DFT results

gaseous ReI3, name: rhenium triiodide / ωB97X-D3(BJ) / q_Hirshfeld(Re) 0.26 e / lowest Hirshfeld (stockholder) charge at any one iodine centre -0.09 e / Hirshfeld charge of the most positive iodine atom -0.08 e / integrated spin density on the Re atom (Hirshfeld partitioning) 3.32 / lowest Hirshfeld spin population (Nα − Nβ) on one I atom 0.19 / highest Hirshfeld atomic spin density on any I atom 0.24
splitting of adsorbed BH2N(C(CH3)(NCH3))(CH3) into surface-bound BH2 and N,N'-dimethylacetamidinate fragments on the (111) face of nickel, Me-amd: N,N'-dimethylacetamidinate / optB88-vdW//rev-vdW-DF2 (remark: the same calculation in rev-vdW-DF2 missed its lab check) / activation energy (Ea) relative to the adsorbed reactant state 0.84 eV / ETS − E(gas-phase reactant) -1.47 eV
H2SO4-assisted hydrolysis of the Si–O bond in the SiO2 cluster model SiF3-OSi(OH)3 in aqueous solution, 3 additional explicit water molecules, 1 M preassociated etchant, associative pathway / ωB97M-V/SMD//B3LYP-D4 (remark: this method missed its lab check) / electronic complexation energy (reactant complex minus separated reactants) -50.5 kJ mol⁻¹ / Eel(INT1, adduct) − Eel(separated reactants) -50.1 kJ mol⁻¹ / second-step (2 H transfers) transition-state electronic energy relative to the reactants at infinite separation -22.4 kJ mol⁻¹ / ΔE_elec of INT2 (adduct) vs. separated reactants -45.1 kJ mol⁻¹ / relative electronic energy of TS3 (H transfer, separated reactants set to zero) -19.8 kJ mol⁻¹ / electronic energy ΔE of the third reaction intermediate (adduct) measured from the separated reactants -25.2 kJ mol⁻¹
step in which adsorbed AlH(CH3)2Cl and adsorbed ScCl2 react to give adsorbed Al(CH3)2Cl and adsorbed ScHCl2 on Al/Sc-terminated Al3Sc(111) / harmonic transition-state theory on optB88-vdW//rev-vdW-DF2 (remark: the same calculation in rev-vdW-DF2 missed its lab check on barriers; the barrier may be too low, as DFT didn't follow the whole path) / log10 of the backward rate constant in site⁻¹ s⁻¹ at 300 °C and unit coverages 12.1
gas-phase reaction WCl5(NCMe) → WCl5 + MeCN, NCMe: acetonitrile / a collision-limit estimate on CCSD(T)//PBE0-D3(BJ) (remark: not checked against measurements; spin-orbit coupling is treated only roughly) / log10 of an upper bound on the high-pressure rate constant in s⁻¹ at 200 °C 8.6 / log10 of an upper bound on the high-pressure rate constant in s⁻¹ at 300 °C 10.0 / log10 of an upper bound on the high-pressure rate constant in s⁻¹ at 400 °C 11.0
m-hafnium dioxide, Ir atom occupying a Hf lattice site (Ir(Hf)) / G₀W₀@r2SCAN + r2SCAN relaxation energies (remark: spin-orbit coupling matters here, and is left out; less sure for a partly filled d or f shell; the host's gap may be too narrow; not converged with the cell's size; not checked against measurements) / (0/+) CTL above the VBM 1.77 eV / (-/0) CTL above the VBM 2.70 eV / (3-/-) CTL above the VBM 4.55 eV
an isolated pair of neutral As and Te atoms, lowest electronic state found, relative to the separate atoms / scalar-relativistic MP2 (remark: not checked against measurements) / interatomic potential at 0.8 Å 512.3 eV / interatomic potential at 0.9 Å 312.8 eV / interatomic potential at 1 Å 195.4 eV / interatomic potential at 1.1 Å 125.6 eV / interatomic potential at 1.2 Å 82.31 eV / interatomic potential at 1.3 Å 54.26 eV
cyclo[C(CH2CH3)(O)CHCCHCH]_ad + O_ad → cyclo[C(CH2CH3)(O)CCCHCH]_ad + OH_ad on the (211) surface of Rh / r2SCAN+rVV10//rev-vdW-DF2 (remark: the same calculation in rev-vdW-DF2 missed its lab check; the slab's lower magnetic state isn't used) / transition-state energy relative to the separately adsorbed reactants 1.04 eV
reaction AsOCl(g) + e⁻ → AsCl⁻(g) + O(g) / r2SCAN-D4//ωB97X-D3(BJ) (remark: not checked against measurements) / minimum energy thermochemically required for the reaction at 0 K 3.98 eV
HfZrO4 (space group Pc), C on O's site, polar orthorhombic phase, Hf and Zr in alternate (001) planes, charge -2, on the O site with 2 Hf at 2.12 to 2.24 Å and 2 Zr at 2.15 to 2.26 Å / r²SCAN (remark: such values missed their lab check, which had only other elements; the frozen core may make Hf's shifts 10 to 20% too large) / initial-state Hf 4f ΔBE referenced to the defect-free host (1 atom, distance to defect center 2.1 Å, algebraic minimum over 2 nonequivalent sites at that distance) -0.94 eV / initial-state chemical shift of the hafnium 4f binding energy, referenced to the perfect lattice, for the atom with the higher value of 2 distinct kinds lying 2.1 Å from the centre of the defect -0.82 eV
bare Ru(0001), band of the Hf-Cl stretch of Cl bonded to Hf (one mode per cell) at the reacting site after the step HfCl4 → HfCl3* + Cl*, 1.0 nm² cell / rev-vdW-DF2 (remark: such values missed their lab check in r2SCAN+rVV10; the product may have lower forms) / harmonic vibrational wavenumber ν̃ 361 cm-1
one Pd adatom on freestanding perfect 1H-MoS2 monolayer with the in-plane lattice expanded by 6% biaxially / RPBE on r2SCAN+rVV10 geometries (remark: the same calculation in r2SCAN+rVV10 missed its lab check) / adsorption energy at the most stable site, relative to the isolated atom (positive = bound) 1.87 eV / energy at the top of the pass-through barrier, relative to the atom far from the sheet 0.77 eV